1. tetragonal thorium orthogermanate (ThGeO₄) (I4₁/amd), (100)-oriented surface, 10.9 Å thin film: DFT (PBEsol) surface energy 0.78 J/m²
2. C14 ZrAl2 (P63/mmc), (10-10) surface, 13.7 Å film: DFT (PBE) surface energy 1.67 J/m²